Calculated properties

formula; symmetry; theory; remark; E_f [eV/atom]
Ti3Co3RuAl; C2221; PET-OMat-S (machine-learned potential); -; -0.56
orthorhombic Cr₃TiTa₂P₃; Amm2; r2SCAN meta-GGA; -; -0.77
LiSrHTa2O7; Ama2; r2SCAN+D3(BJ)-ATM; -; -2.90
monoclinic RbKCs₂Te₆; Cm; DFT-LDA; doubtful: it includes the strain energy of another functional's geometry; -0.70
CaRh2Ge2; I4/mmm; r2SCAN-L; doubtful: it includes the strain energy of another functional's geometry; -0.79
NbReS2Te2; Imm2; r2SCAN meta-GGA; doubtful: it includes the strain energy of another functional's geometry; -0.66
tetragonal GaAgMg₂Se₄; I4̄2m; HSE06 hybrid DFT; -; -1.00
monoclinic Sn₂Ge₂S₃Se₅; Pm; r2SCAN+D3(BJ); -; -0.35